DFT results

We ran r2SCAN with HSE06 band edges on the Y(Sr) defect in SrTeO4 (Pbcn) and found that its number of unpaired electrons in the +1 charge state is 0.00, its number of unpaired electrons in the 0 charge state is 1 and its number of unpaired electrons in the -1 charge state is 0.00.

We ran r2SCAN with HSE06 band edges on interstitial O in pseudowollastonite-type BaGeO3 (C2/c) and found that its number of unpaired electrons in the +1 charge state is 1, its number of unpaired electrons in the 0 charge state is 0.00 and its number of unpaired electrons in the -2 charge state is 0.00.

When Zr on La's site in La3CuGeSe7 (P63) is calculated with r2SCAN+rVV10 with HSE06 band edges, the number of unpaired electrons in the +1 charge state is 0.00, the number of unpaired electrons in the 0 charge state is 1, the number of unpaired electrons in the -1 charge state is 0.00 and the number of unpaired electrons in the -3 charge state is 0.00.

When the Cu(i) defect in ScI3 (R-3) is calculated with r2SCAN+rVV10 with HSE06 band edges (remark: further charges may be stable), the number of unpaired electrons in the +2 charge state is 1, the number of unpaired electrons in the +1 charge state is 0.00 and the number of unpaired electrons in the 0 charge state is 1.

We ran r2SCAN with HSE06 band edges on the F(O) defect in Ga3O7P (R3m) (9b position, fractional coordinates 0.21, 0.79, 0.77) and found that its number of unpaired electrons in the +1 charge state is 0.00, its number of unpaired electrons in the 0 charge state is 1 and its number of unpaired electrons in the -1 charge state is 0.00.

When the V(Ge) defect in Cu2GeS3 (Imm2) is calculated with r2SCAN with HSE06 band edges (remark: further charges may be stable), the number of unpaired electrons in the 0 charge state is 0.00, the number of unpaired electrons in the -1 charge state is 3 and the number of unpaired electrons in the -2 charge state is 2.

We ran r2SCAN with HSE06 band edges on the Sr(Y) defect in Y2SrSi3O10 (P-1) (lattice site 2i, frac. coords [0.36, 0.75, 0.99]) (remark: further charges may be stable) and found that its number of unpaired electrons in the 0 charge state is 1 and its number of unpaired electrons in the -1 charge state is 0.00.

When Si on B's site in Mg3(BO3)F3 (P63/m) is calculated with r2SCAN with HSE06 band edges, the number of unpaired electrons in the +1 charge state is 0.00, the number of unpaired electrons in the 0 charge state is 1 and the number of unpaired electrons in the -1 charge state is 0.00.

We ran r2SCAN+rVV10 with HSE06 band edges on the V(Zr) defect in alpha-ZrI2 (Wyck. 2e, frac. coords [0.69, 0.25, 0.0]) (remark: further charges may be stable) and found that its number of unpaired electrons in the 0 charge state is 2 and its number of unpaired electrons in the -1 charge state is 1.

When the Mg(Al) defect in AlCdAgTe3 (Cm) is calculated with r2SCAN+rVV10 with HSE06 band edges (remark: further charges may be stable), the number of unpaired electrons in the 0 charge state is 1 and the number of unpaired electrons in the -1 charge state is 0.00.

When the Mg(Sc) defect in Sc4Ba3O9 (R-3m) (6c site (0, 0, 0.28)) is calculated with r2SCAN with HSE06 band edges, the number of unpaired electrons in the +1 charge state is 0.00, the number of unpaired electrons in the 0 charge state is 1 and the number of unpaired electrons in the -1 charge state is 0.00.

When the F(i) defect in Ba3NF3 (P2_1/m) is calculated with r2SCAN with HSE06 band edges (remark: further charges may be stable), the number of unpaired electrons in the 0 charge state is 1 and the number of unpaired electrons in the -1 charge state is 0.00.

When the Vac(Sn) defect in V2SnSrO8 (C2/c) is calculated with r2SCAN with HSE06 band edges (remark: further charges may be stable), the number of unpaired electrons in the -4 charge state is 0.00.

We ran r2SCAN with HSE06 band edges on the Zr(Sc) defect in ScEr3K4O8 (R-3m) (remark: further charges may be stable) and found that its number of unpaired electrons in the +1 charge state is 0.00 and its number of unpaired electrons in the 0 charge state is 1.

We ran r2SCAN with HSE06 band edges on the Rh(Ta) defect in TaRhSr4O8 (Cmmm) (remark: further charges may be stable) and found that its number of unpaired electrons in the 0 charge state is 2, its number of unpaired electrons in the -1 charge state is 1, its number of unpaired electrons in the -2 charge state is 0.00 and its number of unpaired electrons in the -3 charge state is 1.

When the V(Ge) defect in Ga4GeSb2Te (I-42m) is calculated with r2SCAN+rVV10 with HSE06 band edges (remark: further charges may be stable), the number of unpaired electrons in the -1 charge state is 1 and the number of unpaired electrons in the -2 charge state is 0.00.